First-principles data

- hexagonal Y₃CuAl₃Sn₂ in P6̄2m: r²SCAN volume 21.8 Å3/atom
- tetragonal CrRu₃Ga₂ in P4/mmm: r²SCAN volume 13.3 Å3/atom
- cubic RhSbTe in P2₁3: r²SCAN volume 22.3 Å3/atom
- Tl2AgNpS4 in P2/m: r²SCAN volume 24.6 Å3/atom
- tetragonal BaSr₂CaAg in P4/mmm: r²SCAN volume 48.2 Å3/atom
- trigonal RbNpVBr₆ in P3̄1c: r2SCAN+U+rVV10 volume 36.3 Å3/atom
- rhombohedral K₃Np₃SnSe₈ in R3̄m: r2SCAN+rVV10 volume 31.3 Å3/atom
- PSe in C2/m: r2SCAN+rVV10 volume 27.4 Å3/atom